Calculated properties

* CaAl₂Te₄ [#66]: AM05 average electron effective mass 0.31 m₀